Calculated properties

Formula; Case; Theory; Remark; Thermodynamic energy threshold E_thr at 0 K [eV]
gas-phase ion-pair dissociation e⁻ + AsH(SiH3) → As(SiH3)⁺ (rearranged) + H⁻ + e⁻; -; PBE0-D3(BJ)//ωB97X-D3(BJ); not checked against measurements; 10.55
the gas-phase dissociative electron attachment e⁻ + AlF3(PMe3) → AlF3⁻ + PMe3; -; r2SCAN-D4//ωB97X-D3(BJ); not checked against measurements; 0.53
gas-phase electron–CH2I2 collision process yielding the CH2I⁺ fragment ion, a neutral I atom and 2 free electrons; -; ωB97M-V//ωB97X-D3(BJ); -; 10.45
the gas-phase dissociative ionization e⁻ + HfI(NMe2)2 → HfI(NMe2)⁺ + NMe2 + 2 e⁻; -; ωB97M-V//ωB97X-D3(BJ); not checked against measurements; 10.47
the gas-phase dissociative ionization e⁻ + EtCHO → CH2CH2CHO⁺ (much stretched) + H + 2 e⁻; parent molecule: propanal; CCSD(T)//ωB97X-D3(BJ); DFT may falsely share the charge between the ion's pieces; 12.43
gas-phase ion-pair formation e⁻ + InMe2(OSiMe3) → InMe(OSiMe3)⁺ + CH3⁻ + e⁻; -; ωB97M-V//ωB97X-D3(BJ); not checked against measurements; 9.02
the gas-phase dissociative ionization e⁻ + Ir(acac)(CO)2 → Ir(acac)(CO) + CO⁺ + 2 e⁻; acac: acetylacetonato; r2SCAN-D4//ωB97X-D3(BJ); not checked against measurements; 17.06
gas-phase dissociative electron attachment e⁻ + Hf(iPr)Cl3 → HfCl3 + iPr⁻; -; B2GP-PLYP-D3(BJ)//ωB97X-D3(BJ); not checked against measurements; 3.42